Simulation summary

| Formula | Space group | Method | Result |
|---|---|---|---|
| Sc3As2Te | P-3m1 | r2SCAN | elastic constant C33 139.9 GPa; elastic constant C44 65.05 GPa; isotropic Poisson ratio (VRH) 0.225; polycrystalline longitudinal sound velocity 5.512 km/s; polycrystalline transverse sound velocity 3.284 km/s; ΘD (elastic) 385.2 K |
| H2O3Zn2 | P-3m1, #164 | rev-vdW-DF2 | elastic constant C33 86.85 GPa; elastic constant C44 16.72 GPa; isotropic Poisson ratio (VRH) 0.311 |
| AgPt6Zr | P4/mmm, #123 | PBEsol | elastic constant C33 325.9 GPa; elastic constant C44 107.3 GPa; isotropic Poisson ratio (VRH) 0.340; polycrystalline longitudinal sound velocity 4.438 km/s; polycrystalline transverse sound velocity 2.186 km/s; ΘD (elastic) 292.3 K |
| B6P3BiSb2 | P3m1 | r2SCAN | elastic constant C33 313.4 GPa; elastic constant C44 94.08 GPa; isotropic Poisson ratio (VRH) 0.174; polycrystalline longitudinal sound velocity 6.807 km/s; polycrystalline transverse sound velocity 4.274 km/s; ΘD (elastic) 565.3 K |